Formula  Symmetry  Functional  Result
Sn<sub>2</sub>In<sub>5</sub>Mg<sub>5</sub>  C2/m  DFT-r2SCAN  electron occupation of the 5p subshell per tin atom 3.2; band center ε_5p − E<sub>F</sub> of occupied Sn states -2.90 eV
Rh<sub>3</sub>TiGe<sub>2</sub>  P6<sub>3</sub>/mmc  DFT-r2SCAN  electron occupation of the 4p subshell per germanium atom 2.8; band center ε_4p − E<sub>F</sub> of occupied Ge states -4.39 eV
Ni<sub>7</sub>Ge<sub>4</sub>  Imm2  DFT-r2SCAN  electron occupation of the 3d subshell per nickel atom 8.9; band center ε_3d − E<sub>F</sub> of occupied Ni states -2.22 eV; electron occupation of the 4s subshell per germanium atom 1.5; band center ε_4s − E<sub>F</sub> of occupied Ge states -9.80 eV; electron occupation of the 4p subshell per germanium atom 3.0; band center ε_4p − E<sub>F</sub> of occupied Ge states -4.57 eV
RuZnCa<sub>2</sub>O<sub>6</sub>  C2/m  DFT-r2SCAN  electron occupation of the 3d subshell per zinc atom 9.9; band center ε_3d − E<sub>F</sub> of occupied Zn states -4.83 eV; electron occupation of the 4d subshell per ruthenium atom 5.4; band center ε_4d − E<sub>F</sub> of occupied Ru states -4.85 eV; electron occupation of the 2p subshell per oxygen atom 5.1; band center ε_2p − E<sub>F</sub> of occupied O states -2.85 eV
Ga<sub>4</sub>Rh<sub>5</sub>Ge  P4/mmm  DFT-r2SCAN  electron occupation of the 4s subshell per germanium atom 1.4; band center ε_4s − E<sub>F</sub> of occupied Ge states -9.73 eV; electron occupation of the 4p subshell per germanium atom 2.5; band center ε_4p − E<sub>F</sub> of occupied Ge states -5.14 eV
NpCe<sub>2</sub>K<sub>3</sub>Se<sub>6</sub>  C2/m  r2SCAN+rVV10  electron occupation of the 5f subshell per neptunium atom 4.2; DOS-weighted average of E − E<sub>VBM</sub> over occupied Np 5f states -0.78 eV; electron occupation of the 4p subshell per selenium atom 4.8; DOS-weighted average of E − E<sub>VBM</sub> over occupied Se 4p states -2.76 eV
Ga<sub>2</sub>RuMgBa  P4/mmm  DFT-r2SCAN  electron occupation of the 4p subshell per gallium atom 2.4; band center ε_4p − E<sub>F</sub> of occupied Ga states -2.29 eV
EuLiRb<sub>2</sub>Br<sub>6</sub>  Fm-3m  r2SCAN+rVV10  electron occupation of the 4p subshell per rubidium atom 6.0; DOS-weighted average of E − E<sub>VBM</sub> over occupied Rb 4p states -9.47 eV; electron occupation of the 5d subshell per europium atom 1.9; electron occupation of the 4f subshell per europium atom 6.3; DOS-weighted average of E − E<sub>VBM</sub> over occupied Eu 4f states -1.09 eV; electron occupation of the 4p subshell per bromine atom 5.5
GaLa<sub>3</sub>O  P4/mmm  DFT-r2SCAN  electron occupation of the 4p subshell per gallium atom 1.9; band center ε_4p − E<sub>F</sub> of occupied Ga states -1.55 eV; electron occupation of the 2p subshell per oxygen atom 4.7; band center ε_2p − E<sub>F</sub> of occupied O states -5.02 eV
Ni2PtGe  Cmcm  DFT-r2SCAN  electron occupation of the 4p subshell per germanium atom 3.1; band center ε_4p − E<sub>F</sub> of occupied Ge states -4.92 eV
PdRh<sub>2</sub>Zr<sub>3</sub>  P4/mmm  DFT-r2SCAN  electron occupation of the 4d subshell per zirconium atom 2.9; band center ε_4d − E<sub>F</sub> of occupied Zr states -2.82 eV; electron occupation of the 4d subshell per rhodium atom 8.3; band center ε_4d − E<sub>F</sub> of occupied Rh states -3.25 eV; electron occupation of the 4d subshell per palladium atom 9.2; band center ε_4d − E<sub>F</sub> of occupied Pd states -3.83 eV
β-K2SO4-type rubidium molybdate  -  DFT-r2SCAN  electron occupation of the 4p subshell per rubidium atom 6.0; DOS-weighted average of E − E<sub>VBM</sub> over occupied Rb 4p states -8.29 eV; electron occupation of the 4d subshell per molybdenum atom 3.5; DOS-weighted average of E − E<sub>VBM</sub> over occupied Mo 4d states -2.95 eV; electron occupation of the 2p subshell per oxygen atom 4.9; DOS-weighted average of E − E<sub>VBM</sub> over occupied O 2p states -1.25 eV
AgTaO3  Pnma  DFT-r2SCAN  electron occupation of the 4d subshell per silver atom 9.9; DOS-weighted average of E − E<sub>VBM</sub> over occupied Ag 4d states -1.24 eV; electron occupation of the 5d subshell per tantalum atom 2.3; DOS-weighted average of E − E<sub>VBM</sub> over occupied Ta 5d states -4.58 eV; electron occupation of the 2p subshell per oxygen atom 5.0; DOS-weighted average of E − E<sub>VBM</sub> over occupied O 2p states -3.13 eV
Au<sub>3</sub>AgBa<sub>6</sub>  P2<sub>1</sub>/m  DFT-r2SCAN  electron occupation of the 5p subshell per barium atom 6.0; band center ε_5p − E<sub>F</sub> of occupied Ba states -14.53 eV; electron occupation of the 4d subshell per silver atom 9.9; band center ε_4d − E<sub>F</sub> of occupied Ag states -4.80 eV; electron occupation of the 5d subshell per gold atom 9.8; band center ε_5d − E<sub>F</sub> of occupied Au states -4.82 eV
TcBa<sub>2</sub>NaH<sub>6</sub>  Fm-3m  DFT-r2SCAN  electron occupation of the 5p subshell per barium atom 6.0; DOS-weighted average of E − E<sub>VBM</sub> over occupied Ba 5p states -13.42 eV; electron occupation of the 4d subshell per technetium atom 6.7; DOS-weighted average of E − E<sub>VBM</sub> over occupied Tc 4d states -0.91 eV; electron occupation of the 1s subshell per hydrogen atom 1.4; DOS-weighted average of E − E<sub>VBM</sub> over occupied H 1s states -3.96 eV
TmH2Br  R-3m  r2SCAN+rVV10  electron occupation of the 5d subshell per thulium atom 2.0; electron occupation of the 1s subshell per hydrogen atom 1.2; DOS-weighted average of E − E<sub>VBM</sub> over occupied H 1s states -4.32 eV; electron occupation of the 4p subshell per bromine atom 5.3; DOS-weighted average of E − E<sub>VBM</sub> over occupied Br 4p states -3.76 eV